We ran DFT (LDA) on the (100) facet of RhZnYGe2 (I-4m2) (t_film = 4.0 Å) and found that its density of states within about 0.2 eV of the Fermi level is 0.508 states/eV per atom.
When the (010) facet of ordered Cd0.2Zn0.8Se0.8Te0.2 (Imm2) (t_film = 4.1 Å) is calculated with hybrid DFT (HSE06), the electron affinity is 3.15 eV.